{"formula": "intermetallic Mg2PtIn2", "sg": "Pn-3m", "xc": "PBE", "magnetic moment [μB/atom]": 0.00}
{"formula": "lithium gold chloride Li2AuCl3", "sg": "P2/c", "xc": "r2SCANh", "magnetic moment [μB/atom]": 0.00}
{"formula": "mercury tantalum oxide HgTa2O6", "sg": "P-31m", "xc": "r²SCAN", "magnetic moment [μB/atom]": 0.00}
{"formula": "silver manganese fluoride AgMn2F6", "sg": "R3", "xc": "r2SCAN+U", "magnetic moment [μB/atom]": 0.00}